Simulation summary

| crystal | symmetry | case | functional | remark | result |
|---|---|---|---|---|---|
| orthorhombic ordered MoS₁.₅Se₀.₅ | Imm2 | +1.5% biaxial strain parallel to (001) | GFN1-xTB (tight binding) | doubtful: it relaxed to a cell whose proportions differ from the given one's by over 8% | strain energy 2.725 meV atom⁻¹; mean in-plane stress (negative in compression) 1.504 GPa |
| W3MoO12 | I4mm | -1% uniaxial strain along [110] | LDA | - | strain energy 0.970 meV atom⁻¹; axial stress under uniaxial loading (tensile positive) -2.186 GPa |
| orthorhombic SnInO₃Br | Pmmm | +1.6% biaxial strain parallel to (001) | MACE-MPA-0 (machine-learned potential) | - | strain energy 6.049 meV atom⁻¹; mean in-plane stress (negative in compression) 3.501 GPa |
| LiH | Fm-3m | -3% biaxial strain in the (111) plane, other dimensions held | PBEsol | - | strain energy 5.970 meV atom⁻¹; mean in-plane stress (negative in compression) -3.659 GPa |
| WMo3Se4Te4 | P-6m2 | +1% biaxial strain in the (0001) plane | rev-vdW-DF2 | - | strain energy 2.368 meV atom⁻¹; mean in-plane stress (negative in compression) 1.717 GPa |
| monoclinic Cu₃Ni₂ | C2/m | -1.2% biaxial strain parallel to (001) | PET-OMat-S (machine-learned potential) | - | strain energy 2.560 meV atom⁻¹; mean in-plane stress (negative in compression) -3.102 GPa |
| trigonal Al₄In₂N₅P | P3m1 | +1% biaxial strain parallel to (0001) | PET-MAD-S 1.6 (machine-learned potential) | - | strain energy 2.277 meV atom⁻¹; mean in-plane stress (negative in compression) 2.681 GPa |
| RuCoNi2Si8 | R-3m | +1.2% biaxial strain in the (11-20) plane | MACE-MPA-0 (machine-learned potential) | - | strain energy 2.374 meV atom⁻¹; mean in-plane stress (negative in compression) 2.269 GPa |
| H2CdO2 | - | sheet, -1% biaxial strain in its plane | r2SCAN | - | strain energy 1.325 meV atom⁻¹; average in-plane stress (tensile positive) -0.728 N/m |
| TiSiC2 | P3m1 | +2% biaxial strain in the (0001) plane | PET-OMat-S (machine-learned potential) | - | strain energy 8.245 meV atom⁻¹; mean in-plane stress (negative in compression) 5.431 GPa |
| rhombohedral NiCo₃Si₄ | R3 | -2% biaxial strain parallel to (0001) | GFN1-xTB (tight binding) | - | strain energy 6.865 meV atom⁻¹; mean in-plane stress (negative in compression) -4.813 GPa |
| ScSb3Se2Te4 | - | sheet, +4.8% uniaxial strain in its plane, at right angles to a shortest lattice vector, other dimensions held | PET-OMAD-S+D3(BJ) (machine-learned potential) | - | strain energy 9.583 meV atom⁻¹; σ2D (uniaxial, tensile positive) 2.128 N/m |
| ScVSi2 | Pmn21 | +2% biaxial strain in the (001) plane | PBE | - | strain energy 9.919 meV atom⁻¹; mean in-plane stress (negative in compression) 4.996 GPa |
| Pb2InNbO6 | Amm2 | +1% biaxial strain in the (100) plane | SevenNet-0 (machine-learned potential) | - | strain energy 0.802 meV atom⁻¹; mean in-plane stress (negative in compression) 0.812 GPa |
| tetragonal InTlClBr | P4mm | -1% [001] uniaxial strain | LDA | - | strain energy 0.313 meV atom⁻¹; axial stress under uniaxial loading (tensile positive) -0.316 GPa |
| trigonal Al₁₀WTa | P312 | -1.2% [112̄0] uniaxial strain | SevenNet-l3i5 (machine-learned potential) | - | strain energy 0.671 meV atom⁻¹; axial stress under uniaxial loading (tensile positive) -1.133 GPa |
| tetragonal NbAs | I4₁md | +1.5% [100] uniaxial strain | PET-OMat-S+D3(BJ) (machine-learned potential) | - | strain energy 2.107 meV atom⁻¹; axial stress under uniaxial loading (tensile positive) 2.561 GPa |
| trigonal SnMoSi | P3₂12 | -3% biaxial strain parallel to (0001) | PBEsol | - | strain energy 31.90 meV atom⁻¹; mean in-plane stress (negative in compression) -11.29 GPa |
| monoclinic SbNb₂AsO₁₀ | Pm | (001) in-plane biaxial strain of +3.6%, no out-of-plane cell relaxation | PET-OMAD-S (machine-learned potential) | - | strain energy 33.75 meV atom⁻¹; mean in-plane stress (negative in compression) 10.80 GPa |
| tetragonal ordered CdS₀.₅Se₀.₅ | P4̄m2 | -1.2% biaxial strain parallel to (001) | PET-OMAD-S (machine-learned potential) | - | strain energy 1.035 meV atom⁻¹; mean in-plane stress (negative in compression) -0.528 GPa |
| rhombohedral AlAgSSe | R3m | -1.5% biaxial strain parallel to (0001) | PET-OMAD-S+D3(BJ) (machine-learned potential) | - | strain energy 2.218 meV atom⁻¹; mean in-plane stress (negative in compression) -1.082 GPa |
| trigonal ordered CdSe₀.₇₅Te₀.₂₅ | P3m1 | +3% [0001] uniaxial strain | bond-order (force field) | - | strain energy 4.894 meV atom⁻¹; axial stress under uniaxial loading (tensile positive) 1.818 GPa |
| orthorhombic Zn₅Pt₅Li₂ | Cmm2 | (001) in-plane biaxial strain of -1.5%, no out-of-plane cell relaxation | PET-MAD-S 1.6 (machine-learned potential) | - | strain energy 6.051 meV atom⁻¹; mean in-plane stress (negative in compression) -4.001 GPa |
| monoclinic ordered Cs₀.₅Rb₀.₅Ga₃ | Cm | shear strain of +1.8% between the [010] and [100] directions | SevenNet-l3i5 (machine-learned potential) | - | strain energy 0.208 meV atom⁻¹; shear stress 0.143 GPa |